1. cubic PtAl2 (space group No. 225), O at a vacancy trap on the Pt sublattice, O next to 3 Al, including the vacancy's formation, O taken from H2O with release of H2, removed Pt referred to the pure element: DFT (r2SCAN) (remark: not checked against measurements) E_sol (no ZPE) 2.23 eV, ZPE-corrected solution energy 1.99 eV